Computed values

Formula, Space group, Method, Remark, Result
Ba2F2GeTe2, "P-4m2, #115", r2SCAN+rVV10, elastically unstable, C11 67.2 GPa; C12 29.5 GPa; C13 36.3 GPa; C33 47.4 GPa; C44 -41.0 GPa; C66 16.7 GPa
Hf5N6Ti, "C2/m, #12", DFT (r2SCAN), -, C11 487 GPa; C12 156 GPa; C13 193 GPa; C22 488 GPa; C23 186 GPa; C33 456 GPa
Ge4MgO12V2, "P1, #1", r2SCAN+U, -, C11 177 GPa; C12 61.5 GPa; C13 88.5 GPa; C22 208 GPa; C23 88.4 GPa; C33 200 GPa
K2PdS8O26, P-1, DFT (r2SCAN), -, C44 3.1 GPa; C55 11.3 GPa; C66 5.1 GPa; C14 1.9 GPa; C15 -2.8 GPa; C16 -2.3 GPa
MgAg4Al3, C2/m, DFT (r2SCAN), -, C11 160 GPa; C12 73.6 GPa; C13 52.3 GPa; C22 181 GPa; C23 64.0 GPa; C33 105 GPa
N6NbY5, "C2/m, #12", DFT (r2SCAN), -, C46 7.8 GPa
CaGa2Ge2Sr2, "Immm, #71", DFT (r2SCAN), -, C11 120 GPa; C12 17.0 GPa; C13 22.3 GPa; C22 83.0 GPa; C23 21.8 GPa; C33 92.7 GPa
Rh2SiY2, "C2/c, #15", DFT (r2SCAN), -, C11 168 GPa; C12 94.0 GPa; C13 88.0 GPa; C22 152 GPa; C23 99.2 GPa; C33 146 GPa
La2RuSi3, "Fmmm, #69", DFT (r2SCAN), -, C44 20.4 GPa; C55 56.8 GPa; C66 29.7 GPa
Nd4O4Se3, "Amm2, #38", DFT (r2SCAN), -, C11 167 GPa; C12 49.6 GPa; C13 49.2 GPa; C22 184 GPa; C23 61.1 GPa; C33 129 GPa
Ta2NbRh, P42/mmc, DFT (r2SCAN), -, C11 455 GPa; C12 112 GPa; C13 122 GPa; C33 448 GPa; C44 83.7 GPa; C66 80.5 GPa
InLaTe2, "Amm2, #38", r2SCAN+rVV10, -, C11 84.4 GPa; C12 40.9 GPa; C13 30.1 GPa; C22 89.5 GPa; C23 25.5 GPa; C33 100 GPa
CaNi3P2, "C2/m, #12", DFT (r2SCAN), -, C44 73.0 GPa; C55 82.4 GPa; C66 76.6 GPa; C15 -30.3 GPa; C25 10.2 GPa; C35 -3.1 GPa
As4Fe3Mn, "Pm, #6", DFT (r2SCAN), -, C46 4.6 GPa
CoFeO12P4, "C2/c, #15", r2SCAN+U, -, C44 30.5 GPa; C55 35.0 GPa; C66 36.5 GPa; C15 4.1 GPa; C25 -6.2 GPa; C35 -1.0 GPa
Pr(HPO3)(H2PO2)·2H2O, "P212121, #19", r2SCAN+rVV10, -, C44 7.8 GPa; C55 5.8 GPa; C66 14.8 GPa
Ba3Zn2P4, C2/m, r2SCAN+rVV10, -, C46 8.7 GPa
Cu2Y, "Imma, #74", DFT (r2SCAN), -, C44 13.6 GPa; C55 26.7 GPa; C66 11.6 GPa
ErPdPb, P-62m, DFT (r2SCAN), -, C11 154 GPa; C12 67.4 GPa; C13 77.2 GPa; C33 115 GPa; C44 53.6 GPa
GdPdSb2, P4/nmm, DFT (r2SCAN), -, C11 113 GPa; C12 47.5 GPa; C13 55.8 GPa; C33 104 GPa; C44 33.3 GPa; C66 32.4 GPa
Ag5Al2, "C2/c, #15", DFT (r2SCAN), -, C46 -0.5 GPa
Mn2O24P6SnTi3, "R3, #146", r2SCAN+U, -, C11 235 GPa; C12 111 GPa; C13 93.3 GPa; C33 189 GPa; C44 52.5 GPa; C14 -3.2 GPa
C12H12Eu2O16, P-1, r2SCAN+rVV10, -, C11 56.4 GPa; C12 30.0 GPa; C13 37.1 GPa; C22 40.3 GPa; C23 33.6 GPa; C33 105 GPa
Co2Na5S5, "I4mm, #107", DFT (r2SCAN), -, C11 59.3 GPa; C12 17.2 GPa; C13 19.5 GPa; C33 54.9 GPa; C44 12.6 GPa; C66 11.4 GPa
C14H10N4O6Zn, "P-1, #2", r2SCAN+rVV10, -, C45 -2.4 GPa; C46 -2.6 GPa; C56 4.0 GPa
LaRuGeF, P4/nmm, DFT (r2SCAN), -, C11 203 GPa; C12 75.6 GPa; C13 77.0 GPa; C33 120 GPa; C44 52.0 GPa; C66 66.8 GPa
VCr2Ga2, C2/m, DFT (r2SCAN), -, C46 14.8 GPa
In2NiSc, "Cmcm, #63", DFT (r2SCAN), -, C11 141 GPa; C12 57.1 GPa; C13 98.1 GPa; C22 160 GPa; C23 67.5 GPa; C33 131 GPa
BiO6Sr2Ta, "C2/m, #12", DFT (r2SCAN), -, C44 67.3 GPa; C55 67.9 GPa; C66 28.5 GPa; C15 8.6 GPa; C25 -14.9 GPa; C35 -23.5 GPa
F2O6P2Te, "P-3, #147", r2SCAN+rVV10, -, C15 -0.6 GPa
Co3Si, P63/mmc, DFT (r2SCAN), -, C11 370 GPa; C12 178 GPa; C13 122 GPa; C33 372 GPa; C44 48.4 GPa
BaLa3Ru, "Pmmm, #47", DFT (r2SCAN), -, C44 11.1 GPa; C55 7.4 GPa; C66 14.3 GPa